formula & space group & functional & remark & result \\
\hline
Sr₃Ga₂O₆ & No. 139 & r²SCAN & no self-trapped carrier was found & electron self-trapping energy 0.00 eV \\
ScAsTe & Pnma & r²SCAN & no self-trapped carrier was found & electron self-trapping energy 0.00 eV; self-trapping energy of an electron on a metal or metalloid 0.00 eV \\
Ti₈O₁₃ & No. 148 & r²SCAN & no self-trapped carrier was found & electron self-trapping energy 0.00 eV \\
double perovskite Ba₂ScTaO₆ & - & r²SCAN & no self-trapped carrier was found & electron self-trapping energy 0.00 eV \\
pyrochlore Cd₂Nb₂O₇ & - & r²SCAN & no self-trapped carrier was found & electron self-trapping energy 0.00 eV \\
delafossite CuGaO₂ & No. 166 & r²SCAN & no self-trapped carrier was found & electron self-trapping energy 0.00 eV \\
Sr3Ta6Si4O26 & P-62m & r²SCAN & no self-trapped carrier was found & electron self-trapping energy 0.00 eV \\
Cd3TeO6 & P21/c & r2SCAN+rVV10 & no self-trapped carrier was found & electron self-trapping energy 0.00 eV; self-trapping energy of an electron on a metal or metalloid 0.00 eV \\
MgZrO₃ & No. 148 & r²SCAN & - & electron self-trapping energy 0.71 eV; depth of the self-trapped electron's level 1.95 eV; self-trapping energy of an electron on a metal or metalloid 0.71 eV \\
orthorhombic NaTaO₃ & No. 62 & r²SCAN & no self-trapped carrier was found & electron self-trapping energy 0.00 eV \\
YBi₂O₄Br & No. 123 & r²SCAN & no self-trapped carrier was found & electron self-trapping energy 0.00 eV \\
ilmenite-type CaSnO₃ & - & r²SCAN & no self-trapped carrier was found & electron self-trapping energy 0.00 eV; self-trapping energy of an electron on a metal or metalloid 0.00 eV \\
LiTaO₂ & No. 194 & r²SCAN & no self-trapped carrier was found & electron self-trapping energy 0.00 eV \\
Ruddlesden-Popper Ba2ZrO4 & I4/mmm & r²SCAN & no self-trapped carrier was found & electron self-trapping energy 0.00 eV; self-trapping energy of an electron on a metal or metalloid 0.00 eV \\
BiAl(BO₃)₂ & No. 148 & r²SCAN & - & electron self-trapping energy 1.07 eV; depth of the self-trapped electron's level 2.51 eV \\
Bi₃SbTe₆ & No. 11 & r2SCAN+rVV10 & no self-trapped carrier was found & electron self-trapping energy 0.00 eV; self-trapping energy of an electron on a metal or metalloid 0.00 eV \\